Computed values

| compound | space group | system | functional | remark | result | measured |
|---|---|---|---|---|---|---|
| La4Ag3Zn | P4/mmm | - | hybrid DFT (HSE06) | - | lowest optical phonon at the zone centre (negative if imaginary) 38.70 cm⁻¹ | - |
| MgCd3Te2S2 | Fmm2 | - | DFT (PBEsol) | doubtful | static dielectric constant 10 | - |
| HgZn2S2Te | Imm2 | - | DFT-LDA | - | density of states within about 0.2 eV of the Fermi level 0.052 states/eV per atom | - |
| NaBi2TaO6 | R3 | -1.5% (10-10) biaxial strain | hybrid DFT (HSE06) | - | computed smallest direct gap 4.278 eV | - |
| LaRhP | I41md | uniaxial [110] strain of -2.4% | hybrid DFT (HSE06) | - | computed band gap 0.0 eV | unstrained LaRhP (I41md): band gap 0 eV (a metal, no gap) |
| Al2Cl2IBr3 | P1 | - | rVV10 | - | bulk modulus 20 GPa | - |
| CuSnAs2 | I-42d | - | DFT (PBEsol) | - | elastic constant C33 85.49 GPa; elastic constant C44 19.73 GPa; highest zone-centre vibration of the computed cell 247.2 cm⁻¹; Poisson's ratio (Hill average) 0.410 | - |
| BaMg2O3 | Immm | under an applied pressure of 12 GPa | DFT (r2SCAN) | - | static dielectric constant 12 | - |